Relaxed structures from a DFT study of Ga on As's site next to Si on As's site in GaAs (F-43m)

They can include metastable forms, forms that only their symmetry keeps from distorting, and reference structures, such as a clean host or a free molecule. Many lattices were held, and may come from another functional. Learned potentials proposed many of the starting structures, and made any amorphous part.

A supercell with the defect (106 As, 109 Ga and 1 Si atoms, net moment 1 μB), relaxed in HSE06:
216
Lattice="0 0 -17.0037 17.0042 0 0 0 -17.0043 0" pbc="T T T"
Ga 11.306 -16.989 -16.986
Ga 2.823 -14.199 -16.999
Ga 8.49 -14.166 -16.999
Ga 11.302 -11.302 -16.997
Ga 8.495 -8.499 -17.001
Ga 0.005 -5.676 -16.993
Ga 5.68 -5.685 -16.998
Ga 11.339 -5.673 -16.999
Ga 2.885 -2.877 -16.985
Ga 14.199 -2.852 -16.995
Ga 8.494 -2.836 -16.998
Ga 5.667 -0.006 -16.998
As 1.427 -15.633 -15.584
As 7.081 -15.588 -15.584
As 12.751 -15.59 -15.595
As 4.24 -12.763 -15.595
As 9.915 -12.752 -15.587
As 15.572 -12.793 -15.629
As 1.411 -9.93 -15.59
As 7.079 -9.924 -15.587
As 12.752 -9.918 -15.588
As 4.251 -7.096 -15.585
As 9.919 -7.087 -15.584
As 15.587 -7.09 -15.581
As 1.43 -4.267 -15.576
As 7.088 -4.259 -15.579
As 12.754 -4.254 -15.585
As 15.61 -1.461 -15.56
As 4.27 -1.43 -15.57
As 9.911 -1.422 -15.578
Ga 0.001 -14.199 -14.197
Ga 5.661 -14.174 -14.17
Ga 11.333 -14.165 -14.169
Ga 14.167 -11.351 -14.186
Ga 2.829 -11.344 -14.174
Ga 8.497 -11.336 -14.167
Ga -0.001 -8.508 -14.169
Ga 5.667 -8.508 -14.167
Ga 11.337 -8.5 -14.164
Ga 2.838 -5.68 -14.161
Ga 8.507 -5.67 -14.164
Ga 14.173 -5.67 -14.166
Ga 5.679 -2.841 -14.156
Ga 11.342 -2.835 -14.167
Ga 2.849 -0.012 -14.156
Ga 8.497 -0.001 -14.165
Ga 14.189 -0.01 -14.186
Ga 0.01 -2.866 -14.145
As 9.919 -15.589 -12.754
As 15.589 -15.594 -12.759
As 1.404 -12.765 -12.771
As 7.078 -12.755 -12.756
As 12.755 -12.756 -12.756
As 4.247 -9.927 -12.756
As 9.917 -9.919 -12.754
As 15.584 -9.928 -12.763
As 7.085 -7.087 -12.752
As 12.76 -1.412 -12.759
As 4.259 -15.593 -12.745
As 1.415 -7.095 -12.748
As 12.753 -7.082 -12.749
As 4.252 -4.256 -12.747
As 9.925 -4.25 -12.748
As 15.588 -4.268 -12.734
As 1.423 -1.427 -12.744
As 7.093 -1.42 -12.743
Ga 2.828 -14.175 -11.346
Ga 8.501 -14.167 -11.339
Ga 14.174 -14.176 -11.341
Ga -0.001 -11.342 -11.347
Ga 5.665 -11.338 -11.338
Ga 11.336 -11.333 -11.339
Ga 2.835 -8.507 -11.335
Ga 8.502 -8.5 -11.334
Ga 14.17 -8.5 -11.335
Ga 0.004 -5.676 -11.325
Ga 5.67 -5.67 -11.332
Ga 11.341 -5.663 -11.328
Ga 2.836 -2.839 -11.326
Ga 8.509 -2.834 -11.329
Ga 14.176 -2.831 -11.334
Ga 0.002 -0.006 -11.336
Ga 5.674 -0.002 -11.332
Ga 11.342 0 -11.338
As 1.418 -15.587 -9.923
As 7.087 -15.586 -9.921
As 12.755 -15.587 -9.921
As 4.245 -12.755 -9.928
As 15.586 -12.75 -9.928
As 9.918 -12.75 -9.925
As 1.414 -9.924 -9.926
As 7.082 -9.919 -9.922
As 12.751 -9.916 -9.921
As 4.25 -7.086 -9.919
As 9.92 -7.081 -9.919
As 15.582 -7.076 -9.911
As 1.414 -4.252 -9.909
As 7.088 -4.251 -9.917
As 12.756 -4.242 -9.911
As 4.257 -1.418 -9.919
As 9.926 -1.415 -9.918
As 15.588 -1.416 -9.914
Ga 14.173 -17 -8.496
Ga -0.002 -14.166 -8.512
Ga 5.666 -14.166 -8.51
Ga 11.335 -14.168 -8.512
Ga 2.833 -11.336 -8.508
Ga 8.502 -11.332 -8.506
Ga 14.169 -11.335 -8.51
Ga 0.002 -8.495 -8.51
Ga 5.668 -8.5 -8.503
Ga 11.339 -8.493 -8.502
Ga 2.836 -5.667 -8.499
Ga 8.505 -5.664 -8.499
Ga 14.176 -5.641 -8.482
Ga 0.004 -2.828 -8.486
Ga 5.67 -2.835 -8.499
Ga 11.342 -2.824 -8.494
Ga 2.837 -0.004 -8.507
Ga 8.501 0 -8.506
As 4.256 -15.59 -7.094
As 9.909 -15.573 -7.094
As 15.601 -15.582 -7.095
As 1.417 -12.752 -7.089
As 7.077 -12.746 -7.095
As 12.747 -12.749 -7.096
As 4.247 -9.917 -7.09
As 9.917 -9.913 -7.09
As 15.578 -9.902 -7.101
As 1.414 -7.08 -7.084
As 7.085 -7.082 -7.086
As 12.753 -7.069 -7.085
As 4.252 -4.249 -7.081
As 9.922 -4.245 -7.084
As 1.427 -1.405 -7.087
As 7.087 -1.416 -7.084
As 12.76 -1.412 -7.071
As 15.578 -4.211 -7.048
Ga 11.318 -17 -5.69
Ga 2.851 -14.157 -5.676
Ga 8.487 -14.166 -5.675
Ga 14.177 -14.169 -5.697
Ga 0.005 -11.306 -5.701
Ga 5.668 -11.327 -5.674
Ga 11.333 -11.33 -5.674
Ga 2.834 -8.497 -5.671
Ga 8.503 -8.496 -5.67
Ga 14.171 -8.487 -5.672
Ga 0.005 -5.652 -5.663
Ga 5.669 -5.666 -5.669
Ga 11.339 -5.656 -5.662
Ga 2.826 -2.836 -5.666
Ga 8.505 -2.831 -5.667
Ga 5.665 -0.003 -5.668
Ga 16.99 -0.01 -5.656
Ga 14.194 -2.753 -5.582
As 1.44 -15.593 -4.273
As 7.081 -15.587 -4.253
As 12.719 -15.539 -4.258
As 4.257 -12.749 -4.251
As 9.892 -12.738 -4.266
As 15.566 -12.708 -4.3
As 1.414 -9.916 -4.253
As 7.082 -9.913 -4.256
As 12.745 -9.898 -4.263
As 4.255 -7.091 -4.253
As 9.918 -7.077 -4.254
As 15.587 -7.077 -4.252
As 7.089 -4.247 -4.253
As 4.249 -1.42 -4.253
As 1.426 -4.255 -4.238
As 12.758 -4.242 -4.246
As 9.923 -1.41 -4.245
Si 15.687 -1.381 -4.207
Ga 14.005 -0.189 -3.053
Ga 0.007 -14.112 -2.949
Ga 5.665 -14.174 -2.83
Ga 11.289 -14.143 -2.831
Ga 2.832 -11.336 -2.843
Ga 8.489 -11.329 -2.836
Ga 14.159 -11.312 -2.848
Ga 5.666 -8.504 -2.838
Ga 11.332 -8.492 -2.836
Ga 17.002 -8.495 -2.835
Ga 2.84 -5.673 -2.836
Ga 8.5 -5.666 -2.837
Ga 14.175 -5.66 -2.825
Ga -0.001 -2.821 -2.832
Ga 5.666 -2.837 -2.834
Ga 11.331 -2.845 -2.831
Ga 2.829 -0.015 -2.819
Ga 8.493 -0.001 -2.834
As 4.252 -15.595 -1.416
As 9.903 -15.582 -1.416
As 1.404 -12.771 -1.419
As 7.081 -12.752 -1.418
As 12.691 -12.693 -1.445
As 4.246 -9.922 -1.415
As 9.902 -9.903 -1.426
As 15.584 -9.917 -1.422
As 1.419 -7.086 -1.417
As 7.086 -7.09 -1.418
As 12.754 -7.084 -1.417
As 4.279 -4.28 -1.416
As 9.914 -4.253 -1.404
As 15.608 -4.263 -1.41
As 1.488 -1.497 -1.4
As 7.082 -1.42 -1.416
As 12.745 -1.406 -1.372
Ga 15.769 -15.535 -1.282
Ga 14.076 -14.146 -0.086
Ga 5.661 -11.342 0.001
Ga 16.994 -11.344 -0.007
Ga 2.828 -8.507 0
Ga 14.17 -8.5 0
Ga 0.042 -0.107 -0.021

A supercell with the defect (106 As, 109 Ga and 1 Si atoms, net moment 3 μB), relaxed in HSE06:
216
Lattice="0 0 -17.0037 17.0042 0 0 0 -17.0043 0" pbc="T T T"
Ga 0.002 -16.997 -17.001
Ga 2.837 -14.162 -17.002
Ga 0 -11.341 -16.997
Ga 2.869 -8.478 -16.966
Ga 5.644 -5.702 -16.966
Ga 11.328 -5.671 -17.001
Ga 8.507 -2.834 -16.998
Ga 14.164 -2.836 -17.002
As 1.418 -15.582 -15.587
As 7.089 -15.581 -15.583
As 12.748 -15.582 -15.589
As 9.916 -12.75 -15.585
As 15.583 -12.757 -15.587
As 4.251 -12.744 -15.587
As 1.417 -9.924 -15.601
As 7.072 -9.906 -15.574
As 12.747 -9.923 -15.583
Si 4.255 -7.089 -15.627
As 9.91 -7.085 -15.587
As 15.581 -7.101 -15.576
Ga 1.452 -4.286 -15.578
As 7.091 -4.251 -15.601
As 12.749 -4.252 -15.587
As 4.267 -1.411 -15.575
As 9.923 -1.412 -15.587
As 15.578 -1.407 -15.59
Ga 2.836 -16.996 -14.171
Ga 14.158 -16.992 -14.164
Ga 0.001 -14.166 -14.168
Ga 5.666 -14.162 -14.171
Ga 11.332 -14.166 -14.17
Ga 2.833 -11.325 -14.168
Ga 8.493 -11.327 -14.178
Ga 14.171 -11.338 -14.168
Ga 0.018 -8.516 -14.168
Ga 5.618 -8.452 -14.195
Ga 11.328 -8.5 -14.172
Ga 8.491 -5.667 -14.168
Ga 14.162 -5.67 -14.171
Ga 5.683 -2.851 -14.168
Ga 11.332 -2.835 -14.169
Ga 8.504 0 -14.169
Ga 2.952 -5.785 -14.121
Ga 16.966 -2.795 -14.131
As 4.254 -15.583 -12.753
As 9.918 -15.585 -12.753
As 15.586 -15.585 -12.753
As 1.418 -12.751 -12.754
As 12.751 -12.752 -12.753
As 7.084 -12.749 -12.754
As 4.259 -9.917 -12.753
As 9.914 -9.918 -12.754
As 15.587 -9.92 -12.753
As 7.083 -7.093 -12.753
As 12.749 -7.088 -12.753
As 9.917 -4.252 -12.754
As 7.086 -1.417 -12.753
As 12.751 -1.416 -12.753
As 1.409 -7.089 -12.734
As 15.58 -4.261 -12.742
As 4.256 -4.243 -12.733
As 1.428 -1.409 -12.742
Ga 11.333 -17.001 -11.334
Ga 16.996 -16.995 -11.327
Ga 2.835 -14.167 -11.337
Ga 8.5 -14.166 -11.338
Ga 14.166 -14.168 -11.334
Ga 0.001 -11.338 -11.336
Ga 5.663 -11.335 -11.336
Ga 11.332 -11.334 -11.338
Ga 2.838 -8.519 -11.329
Ga 8.5 -8.497 -11.336
Ga 14.17 -8.504 -11.337
Ga 0 -5.672 -11.322
Ga 5.686 -5.672 -11.329
Ga 11.333 -5.669 -11.337
Ga 2.838 -2.835 -11.322
Ga 8.504 -2.835 -11.336
Ga 14.161 -2.826 -11.327
Ga 5.67 0 -11.337
As 1.421 -15.584 -9.917
As 7.085 -15.585 -9.921
As 12.752 -15.586 -9.918
As 4.252 -12.755 -9.917
As 9.918 -12.752 -9.92
As 15.586 -12.753 -9.919
As 1.414 -9.926 -9.912
As 7.085 -9.919 -9.921
As 12.751 -9.919 -9.921
As 4.252 -7.086 -9.921
As 9.92 -7.086 -9.918
As 15.582 -7.089 -9.914
As 1.417 -4.252 -9.913
As 12.75 -4.255 -9.917
As 7.092 -4.248 -9.912
As 4.254 -1.412 -9.913
As 9.919 -1.416 -9.919
As 15.588 -1.418 -9.916
Ga 8.502 -17.002 -8.503
Ga 14.168 -17.002 -8.5
Ga 5.668 -14.169 -8.503
Ga 11.334 -14.168 -8.502
Ga 17.001 -14.169 -8.501
Ga 2.835 -11.339 -8.499
Ga 8.5 -11.334 -8.503
Ga 14.167 -11.336 -8.503
Ga 0 -8.505 -8.5
Ga 5.669 -8.503 -8.503
Ga 11.335 -8.502 -8.503
Ga 2.838 -5.672 -8.501
Ga 8.505 -5.67 -8.499
Ga 14.169 -5.669 -8.499
Ga 0.001 -2.835 -8.498
Ga 5.671 -2.834 -8.499
Ga 11.335 -2.831 -8.501
Ga 2.835 0.001 -8.499
As 4.252 -15.585 -7.087
As 9.919 -15.586 -7.085
As 15.587 -15.588 -7.085
As 1.418 -12.756 -7.085
As 7.085 -12.752 -7.086
As 12.752 -12.753 -7.085
As 4.252 -9.92 -7.085
As 9.918 -9.919 -7.086
As 15.585 -9.921 -7.085
As 1.418 -7.087 -7.085
As 7.086 -7.086 -7.085
As 12.751 -7.086 -7.087
As 4.253 -4.252 -7.085
As 9.921 -4.252 -7.085
As 15.586 -4.251 -7.085
As 1.417 -1.416 -7.085
As 7.087 -1.415 -7.085
As 12.753 -1.417 -7.084
Ga 5.671 -16.998 -5.672
Ga 2.836 -14.171 -5.671
Ga 8.502 -14.168 -5.669
Ga 14.169 -14.17 -5.668
Ga 5.67 -11.335 -5.667
Ga 11.333 -11.336 -5.669
Ga 17.001 -11.339 -5.67
Ga 2.837 -8.502 -5.668
Ga 8.501 -8.504 -5.667
Ga 14.164 -8.505 -5.672
Ga 0.001 -5.67 -5.671
Ga 5.668 -5.671 -5.667
Ga 11.336 -5.67 -5.67
Ga 2.835 -2.835 -5.671
Ga 8.505 -2.831 -5.67
Ga 14.171 -2.834 -5.668
Ga 0 -0.001 -5.668
Ga 11.336 0.001 -5.667
As 1.414 -15.583 -4.255
As 7.086 -15.585 -4.251
As 12.754 -15.588 -4.25
As 4.251 -12.756 -4.256
As 9.918 -12.752 -4.251
As 15.587 -12.755 -4.251
As 1.421 -9.926 -4.257
As 12.751 -9.92 -4.251
As 4.254 -7.088 -4.25
As 9.922 -7.085 -4.255
As 15.582 -7.086 -4.259
As 1.419 -4.253 -4.256
As 7.092 -4.255 -4.257
As 12.749 -4.248 -4.255
As 4.252 -1.412 -4.259
As 9.92 -1.416 -4.251
As 15.587 -1.417 -4.252
As 7.083 -9.917 -4.249
Ga 16.991 -8.513 -2.852
Ga 5.679 -2.821 -2.851
Ga 2.842 -16.992 -2.846
Ga 8.505 -17.001 -2.836
Ga 0.001 -14.169 -2.832
Ga 5.672 -14.165 -2.835
Ga 11.336 -14.17 -2.836
Ga 2.841 -11.339 -2.834
Ga 8.5 -11.335 -2.834
Ga 14.167 -11.338 -2.836
Ga 5.669 -8.503 -2.82
Ga 11.331 -8.505 -2.834
Ga 2.834 -5.668 -2.837
Ga 8.505 -5.675 -2.834
Ga 14.158 -5.676 -2.845
Ga 0.003 -2.837 -2.843
Ga 11.335 -2.835 -2.832
Ga 14.171 -0.001 -2.833
As 4.252 -15.583 -1.416
As 9.92 -15.585 -1.417
As 15.587 -15.587 -1.418
As 1.417 -12.752 -1.419
As 12.752 -12.754 -1.417
As 7.083 -12.748 -1.414
As 4.238 -9.92 -1.42
As 9.914 -9.917 -1.414
As 15.588 -9.925 -1.418
As 1.43 -7.119 -1.438
As 7.085 -7.072 -1.42
As 12.75 -7.086 -1.416
As 4.285 -4.264 -1.438
As 9.919 -4.251 -1.418
As 15.579 -4.247 -1.427
As 1.413 -1.408 -1.426
As 7.091 -1.417 -1.418
As 12.753 -1.416 -1.418
Ga 16.958 -5.741 -0.069
Ga 2.907 -2.787 -0.069
Ga 5.681 -16.994 -0.008
Ga 11.337 -17.003 0
Ga 8.503 -14.165 -0.005
Ga 14.169 -14.171 0
Ga 5.667 -11.319 0
Ga 11.331 -11.337 -0.005
Ga 8.485 -8.502 0
Ga 14.161 -8.515 -0.008
